{"compound": "pristine Mo(110)", "system": "reaction SiMe2(nBu)(NMe2) → C8H20NSi* + H* (by C-H scission; SiMe2(nBu)(NMe2) = butyl(dimethylamino)dimethylsilane), supercell area of 1.12 nm²", "method": "r2SCAN+rVV10", "remark": "not checked against measurements", "reaction energy from the separated reactants to the adsorbed products, with the surface annealed [eV]": -2.62}
{"compound": "a-SiO₂ surface with OH coverage of 4.1 nm⁻²", "system": "etch step (*O)3SiF + Cl2(g) → (*O)2SiClF + *OCl (Cl2 breaking the Si-O back bond), attack on the 1.63 Å bond of the Si with pre-reaction bonds to F (1.58 Å) and O (1.60, 1.61, 1.63 Å), in a cell of 1.45 nm²", "method": "HSE06-D3(BJ)//r2SCAN+rVV10", "remark": "one patch of a glass that a learned potential made; one site of one small amorphous model; the reference surface relaxed to a lower form; the surface is metastable, as it has a lower form", "calculated E_g of the thin slab before reaction, surface states included [eV]": 7.35, "slab valence band maximum (VBM) including surface states, relative to vacuum, before reaction [eV]": -9.27, "E_LUMO − E_vac of the slab before reaction [eV]": -1.92, "calculated gap between the highest occupied and lowest unoccupied levels of the thin slab with adsorbed products, including surface states [eV]": 5.46}
{"compound": "SiCl₃I on Si-terminated MnP-type RhSi(011), axes b < a < c", "method": "rev-vdW-DF2", "remark": "this method missed its lab check", "adsorption energy, with more negative values meaning stronger binding [eV]": -0.68, "reaction energy of formation from gaseous HCl, SiH₄, HI and H₂ [eV]": -3.68}
{"compound": "bilayer of H-MoSTe (Te-Mo-S from the bottom) on WSe2 with its upper layer shifted 7/12 of the cell's long diagonal from AbA AcA stacking", "system": "sites lettered from the bottom, anions in capitals, strained to a common lattice, AbA BaB is at 1/3", "method": "r2SCAN+rVV10", "remark": "not checked against measurements", "stacking energy relative to AbA BaB [meV per unit cell]": 33.19, "interlayer spacing d (between the facing atomic planes) [angstrom]": 3.650, "electrostatic potential of the top vacuum region relative to the bottom one [mV]": -1440.2}
{"compound": "gas-phase dissociative ionization e⁻ + AsH2(vinyl) → AsH(vinyl) + H⁺ + 2 e⁻", "method": "CCSD(T)//ωB97X-D3(BJ)", "remark": "not checked against measurements", "thermochemical threshold E_th(0 K) [eV]": 16.57}
{"compound": "bare C54 TiSi₂(001) surface", "system": "tricarbonyl(trimethylenemethane)ruthenium adsorbed on a full inhibitor layer of trimethoxy(propyl)silane (bound by Si(nPr)(OMe)3 → SiC5H13O2* + CH3O*; 1.3 per nm²), less one molecule per cell,, 1.57 nm² slab cell, gas phase at 10 Pa", "method": "transition-state theory on r2SCAN+rVV10", "remark": "not checked against measurements; the slab has a lower form; with estimated vibrations", "log10 of the equilibrium site occupancy (fraction of sites) by the intact molecule at 250 °C, neglecting reactions": 0.0}
{"compound": "bare Cu(111)", "system": "reaction Ru(EtCp)(dmpd) → Ru(dmpd)* + EtCp* (Ru(EtCp)(dmpd) = (2,4-dimethylpentadienyl)(ethylcyclopentadienyl)ruthenium), 0.88 nm² cell", "method": "r2SCAN+rVV10", "remark": "this method missed its lab check on barriers; crowded by its periodic images; the saddle covers only part of the step", "activation energy from the adsorbed state [eV]": 1.18, "apparent barrier (transition state vs. separated reactants) [eV]": 0.02}
{"compound": "rock-salt yttrium monosulfide", "space_group": "Fm3̄m, No. 225", "system": "no grain boundaries, completely diffuse surface scattering, orientation average", "method": "PBEsol + a Boltzmann size-effect model", "remark": "not checked against measurements; its bulk resistivity comes from a calculation that missed its lab check", "ρ_film (5 nm, 295 K) [μΩ cm]": 28.0, "ρ_film (10 nm, 295 K) [μΩ cm]": 23.0, "ρ_film (20 nm, 295 K) [μΩ cm]": 20.5, "ρ_film (50 nm, 295 K) [μΩ cm]": 19.2}
{"compound": "HZO (HfZrO₄)", "space_group": "P2₁, No. 4", "system": "Ga_Hf defect, ordered phase of the alloy", "method": "DD-RSH-CAM", "remark": "this charge state isn't settled", "nearest-neighbour Ga–O distance, charge state +1 [angstrom]": 1.86, "off-center displacement of Ga (charge state +1) [angstrom]": 0.40, "nearest-neighbour Ga–O distance, charge state -1 [angstrom]": 1.94, "off-center displacement of Ga (charge state -1) [angstrom]": 0.21, "nearest-neighbour Ga–O distance, charge state -3 [angstrom]": 2.13, "off-center displacement of Ga (charge state -3) [angstrom]": 0.17}
{"compound": "the gas-phase reaction Al(iPr-amd)I2 → Al(CH3)I2 + CH3CH(CH3)NC(CH3)NCHCH3", "system": "iPr-amd: N,N'-diisopropylacetamidinate", "method": "rev-vdW-DF2//PBE0-D3(BJ)", "remark": "the same calculation in ωB97M-V missed its lab check on main-group barriers; the saddle lies below the separated products; a bond opens before this saddle, over an unknown barrier", "one-step enthalpy of activation, 298 K [kJ/mol]": 242.6}
{"compound": "gas-phase dissociation TaF4(OiPr) → TaF3(OiPr) + F", "method": "r2SCAN-D4//ωB97X-D3(BJ)", "remark": "not checked against measurements", "bond dissociation energy (BDE) at 0 K [eV]": 6.14}
{"compound": "clean (100)-oriented MgO surface", "system": "Cl atom (bonded to Ti, and to Mg of the surface; one of 4 alike) of intact adsorbed TiCl4, coverage = 0.71/nm2", "method": "r2SCAN ΔSCF on r2SCAN+rVV10 geometries", "remark": "not checked against measurements; a bond of the surface opens", "E_B(Cl 2p3/2) − E_B(Cl 2p3/2, Cl bonded to Ti in TiCl₄ gas) [eV]": -2.70, "initial-state component of the Cl 2p3/2 binding energy shift with respect to Cl bound to Ti in gaseous TiCl₄ [eV]": -1.80, "Cl 2p3/2 BE shift due to final-state effects, referenced to Cl bound to Ti in TiCl₄ vapor [eV]": -0.90}
{"compound": "Σ21 (4-21)[11-2] symmetric tilt grain boundary in rock-salt TaC", "method": "PBEsol + Landauer transport", "remark": "the same calculation in r2SCAN missed its lab check on pure metals' clean boundaries", "RA product [fΩ m²]": 1.77, "mean electron reflectance [%]": 65.6, "Landauer–Büttiker conductance per unit area [×10¹⁵ S/m²]": 0.3702}
{"compound": "amorphous In-Ga-Zn-O (In:Ga:Zn = 1:2:1)", "system": "O atom (neighbours Ga at 1.89 Å (which has 4 O), Ga at 1.93 Å (5 O), Zn at 2.15 Å (4 O), Zn at 2.22 Å (4 O); 2.39 Å from the defect) at interstitial H (charge -1; as H on metal; nearest metals Ga at 1.6 Å, Zn at 2.1 Å, Ga at 2.7 Å, Ga at 3.1 Å and Ga at 3.2 Å)", "method": "LAK on r2SCAN geometries", "remark": "such values missed their lab check; a learned potential made the glass; usually not the lowest form at this charge; includes a lasting rearrangement of the glass", "¹⁷O C_Q [MHz]": 2.56, "EFG asymmetry parameter η": 0.79}
{"compound": "a-InGaZnO₄ containing one V_O (cooling rate = 3 K/ps)", "system": "model 7 (168 atoms/cell)", "method": "HSE06 + transition-state theory with r2SCAN prefactors", "remark": "a learned potential made the glass; not checked against measurements", "log D (base 10, D in cm²/s) at 100 °C with E_F pinned at the CBM and trapping in the 0 charge state": -23.4, "log D (base 10, D in cm²/s) at 200 °C with E_F pinned at the CBM and trapping in the 0 charge state": -18.6, "log D (base 10, D in cm²/s) at 300 °C with E_F pinned at the CBM and trapping in the 0 charge state": -15.5, "log D (base 10, D in cm²/s) at 400 °C with E_F pinned at the CBM and trapping in the 0 charge state": -13.3}
{"compound": "B1-phase ZnO with Be occupying 8.33% of cation sites", "system": "no applied stress, one SQS realization with cell contents Zn₄₄Be₄O₄₈", "method": "r2SCAN+rVV10", "remark": "not checked against measurements", "a [angstrom]": 4.245}